Simulation summary

According to WC, TiNbCo4 (F-43m) has a density of states within about 0.4 eV of the Fermi level of 1.517 states/eV per atom, a spin polarisation near the Fermi level of -10.62 % and a largest spin moment on one atom of 0.397 μB.
At the DFT-PBE level, Bi substituting for Sn (next to 2 Au and 4 Cu) in AuCu3Sn4 (P2/m) (1 in 16) shows a density of states within about 0.4 eV of the Fermi level of 0.367 states/eV per atom.
According to revPBE, As substituting for Ge in SnGe (F-43m) (6.25% As) has a density of states within about 0.4 eV of the Fermi level of 0.131 states/eV per atom.
According to DFT (r2SCAN), a neutral titanium antisite on the niobium site in NbTiO4 (Pmma, orthorhombic) (24 atoms/cell) has a density of states within about 0.4 eV of the Fermi level of 0.568 states/eV per atom.